Calculated properties

| Crystal | Space group | Method | Energy of mixing from SrAs2S4 and SrAs2Se4 in the P1 structure [meV/atom] |
|---|---|---|---|
| SrAs2Se2S2 | P1 | optB88-vdW | -0.376 |